Simulation summary

Task: estimate the r²SCAN ΔSCF on r²SCAN+rVV10 geometries result for a Hf atom (in C6H17HfN3; bonded to 3 N, and to 2 N of the surface) of reacted Hf(NMe2)4 (split into C6H17HfN3 (on N and Si), H (on N) and C2H6N (on Si)) on bare β-Si3N4(10-10) (coverage 0.76 per nm²) (remark: not checked against measurements; other products may be lower; less sure for a transition metal in a compound).
Answer: Hf 4f7/2 ΔBE (initial state) relative to Hf bonded to 4 N in gaseous tetrakis(dimethylamino)hafnium 2.97 eV